DFT results

r2SCAN predicts that the recoil ejection of HfBr from the surface of hydroxylated monoclinic HfO2(001), with 7.6 bridging OH per nm², then modified (OH replaced by Br: 5.7 per nm²) (Hf at z_top − 2.67 Å (z_top = highest atom), HfBr kicked as one unit along the outward normal with its shared ligands, bonded to the surface via 4 Hf-O, 1 Hf-Br and 1 Br-Hf, A = 1.06 nm², T = 0 K) has an average net atomic charge (Bader) per Br atom bonded to it before the recoil is applied of -0.64 e, an average net atomic charge (Bader) per Hf atom bonded to it before the recoil is applied of 2.61 e and an average net atomic charge (Bader) per O atom bonded to it before the recoil is applied of -1.30 e.